Computed values

TaRuAs in F-43m by DFT-r2SCAN => energy offset between the first and second valence bands 0.00 eV
LiPbClF$_{2}$ in Cmcm by DFT-r2SCAN => number of electrons in occupied 2p states per F atom 5.7, F 2p-band center vs. VBM (occupied states) -3.07 eV